Simulation summary

Task: estimate the DFT (LDA) result for Sn$_{3}$Ge$_{3}$Se$_{2}$STe$_{3}$ (Cm).
Answer: mixing enthalpy with respect to R3m SnGeSeTe and R3m SnGeSTe 2.184 meV per atom